Computed values

Calculations on Rb4KF5 in I4/m with r2SCAN shifted to the HSE06 gap yield a refractive index at long wavelengths of 1.43, an electronic permittivity of 2.03, a refractive index at 589 nm of 1.43, a birefringence at long wavelengths of 0.000, a birefringence at 589 nm of 0.000 and a Abbe number of 95.

Calculations on Tl3Fe2S4 in #62 with r²SCAN yield an electron density of states mass of 4.3 m_e, an effective density of conduction states at 300 K of 2.2e+20 per cm³, a distance to the next conduction band of its spin of 0.00 eV, a hole mass of 3.7 m_e, a hole density of states mass of 3.2 m_e and an effective density of valence states at 300 K of 1.4e+20 per cm³.

With r²SCAN, we obtain for Ca2Ni3AuGe4 in #115 a colour CIELAB (L*) of 79, a colour CIELAB (a*) of 2, a colour CIELAB (b*) of 11 and a colour CIELAB (C*) of 11.

With r²SCAN, we obtain for Sc2In3 in #43 an electrons per atom (filled shells, Sc 3d) of 1.8, a band centre from the Fermi level (filled shells, Sc 3d) of -1.39 eV, an electrons per atom (filled shells, In 5s) of 1.2, a band centre from the Fermi level (filled shells, In 5s) of -5.64 eV, an electrons per atom (filled shells, In 5p) of 2.3 and a band centre from the Fermi level (filled shells, In 5p) of -2.84 eV.

With r2SCAN+rVV10, we obtain for Y6Sb2PTe3 in #12 a volume of 28.2 Å³/atom.

Calculations on LaPtSn3 in #11 with r²SCAN yield a volume of 25.6 Å³/atom.

Calculations on Li5Pt2H9 in #140 with r²SCAN yield a bulk over shear modulus of 2.21, a longitudinal sound speed of 3.60 km/s, a transverse sound speed of 1.91 km/s, a mean sound speed of 2.14 km/s, a Debye temperature of 304 K and a minimum lattice thermal conductivity of 0.94 W/(m K).

Calculations on KSr2TcO5 in Immm with r²SCAN yield a volume of 15.2 Å³/atom.

Calculations on Pd3Cu in #221 with r²SCAN yield a states at the Fermi level of 1.08 per eV per atom.

Calculations on Sr2CePtO6 in #12 with r²SCAN yield a mean Bader basin volume (Sr) of 16.9 Å³, a mean Bader basin volume (Ce) of 15.0 Å³, a mean Bader basin volume (Pt) of 12.2 Å³ and a mean Bader basin volume (O) of 13.4 Å³.

With r²SCAN, we obtain for Zr4TaC4 in #87 a shear modulus of 128 GPa, a Young's modulus of 318 GPa, a Poisson ratio of 0.24, a density of 7.81 g/cm³, a hydrostatic bulk modulus of 203 GPa and a universal anisotropy index of 0.14.

Calculations on MgZnTi2O6 in R3 with r²SCAN yield a shear modulus of 80.6 GPa, a Young's modulus of 211 GPa, a Poisson ratio of 0.31, a density of 4.55 g/cm³, a hydrostatic bulk modulus of 183 GPa and a universal anisotropy index of 0.54.

Calculations on Sc3PdPtIn3 in P-6 with r²SCAN yield a states at the Fermi level per eV per atom of its element (Sc 3d) of 0.76, a states at the Fermi level per eV per atom of its element (Pd 4d) of 0.095, a states at the Fermi level per eV per atom of its element (Pt 5d) of 0.13, a states at the Fermi level per eV per atom of its element (In 5s) of 0.038 and a states at the Fermi level per eV per atom of its element (In 5p) of 0.40.

Calculations on HfZrBi in #107 with r²SCAN yield a nearest neighbours (Hf–Bi) of 3.11 Å and a nearest neighbours (Zr–Bi) of 3.12 Å.

Calculations on Sb11S18 in #1 with r2SCAN+rVV10 yield an elastic constant (C44) of 10.0 GPa, an elastic constant (C55) of 16.9 GPa, an elastic constant (C66) of 15.6 GPa, an elastic constant (C14) of -1.0 GPa, an elastic constant (C15) of 7.4 GPa and an elastic constant (C16) of 3.3 GPa.

Calculations on VAl in #11 with r²SCAN yield a states at the Fermi level per eV per atom of its element (V 3d) of 0.064 and a states at the Fermi level per eV per atom of its element (Al 3p) of 0.016.

With r²SCAN, we obtain for Ba3Rh4Sn4 in I-43m a permittivity at 633 nm (ε1) of 3.6 and a permittivity at 633 nm (ε2) of 14.

Calculations on RbCuBr6 in #2 with r2SCAN+rVV10 yield a nearest neighbours (Cu–Br) of 2.33 Å, a nearest neighbours (Br–Br) of 2.47 Å and a nearest neighbours (Rb–Br) of 3.41 Å.

With r2SCAN shifted to the HSE06 gap, we obtain for NaLiNb2Te4 in #164 a refractive index at long wavelengths of 3.72, an electronic permittivity of 13.8, a refractive index at 589 nm of 4.02, a birefringence at long wavelengths of 0.851, a birefringence at 589 nm of 1.134 and an onset of direct absorption at 1 per μm of 1.15 eV.

Calculations on LaAu2Si2 in I4/mmm with r²SCAN yield a bulk modulus of 117 GPa.

With r²SCAN, we obtain for Mg2Ir2Si in C2/c a plasma frequency of 2.06 eV, a rms Fermi velocity of 3.99 ×10⁵ m/s, a resistivity times mean free path of 51.4 ×10⁻¹⁶ Ω m², a lowest plasma frequency of 1.68 eV, a highest plasma frequency of 2.53 eV and a resistivity times mean free path along best axis of 34.9 ×10⁻¹⁶ Ω m².

With r²SCAN, we obtain for RbAu(SeO4)2 in #12 a bulk over shear modulus of 1.67, a longitudinal sound speed of 3.03 km/s, a transverse sound speed of 1.75 km/s, a mean sound speed of 1.94 km/s, a Debye temperature of 231 K and a minimum lattice thermal conductivity of 0.58 W/(m K).

Calculations on ushkovite (MgFe2(PO4)2(OH)2·8H2O) with r2SCAN+U yield a magnetic moment of 0.00 μB/atom.

With r²SCAN, we obtain for BaSrZn in #123 a shear modulus of 11.3 GPa, a Young's modulus of 27.8 GPa, a Poisson ratio of 0.23, a density of 3.95 g/cm³, a hydrostatic bulk modulus of 16.8 GPa and a universal anisotropy index of 0.09.